Calculated properties

lone Cu adatom on an Cr-doped Cu(111) surface (1/4 of top-layer sites substituted) by RPBE (remark: not checked against measurements; the added element's arrangement is assumed) → lowest hopping diffusion barrier 0.235 eV